First-principles data

With r²SCAN, we obtain for S4 Sc3 Y2 (#164) a 4d-projected local density of states at the Fermi level per eV per yttrium atom of 0.49, a 3d-projected local density of states at the Fermi level per eV per scandium atom of 1.32 and a 3p-projected local density of states at the Fermi level per eV per sulfur atom of 0.080.